First-principles data

MoCl5 adsorbed on a full inhibitor layer of acetylacetone (enol) (bound by Hacac → C5H7O2* + ½ H2; 2.4 per nm²) on clean Pt(111) (lateral cell area: 1.67 nm²) was studied in optB88-vdW//r²SCAN+rVV10 (remark: not checked against measurements), where its energy of molecular adsorption, with negative values meaning bound equals -0.91 eV.